| crystal | symmetry | method | rigidity modulus [GPa] | Young's modulus [GPa] |
|---|---|---|---|---|
| Mn4Rh3Pd2Cd3 | P4/mmm | r2SCAN | 34 | 92 |
| Y4ON3 | Pm-3m | r2SCAN | 125 | 302 |
| Ni30OsSi9 | I4/m | r2SCAN | 114 | 296 |
| Pd2PtS | Cmcm | r2SCAN | 43 | 118 |
| Bi2AuTe5 | R-3m | r²SCAN+D4 | 18 | 47 |
| Ti3Re23Si3 | R3m | r2SCAN | 111 | 298 |
| NdNiBN | P4/nmm | r²SCAN+rVV10 | 93 | 238 |
| Ta2InC | P63/mmc | r2SCAN | 111 | 278 |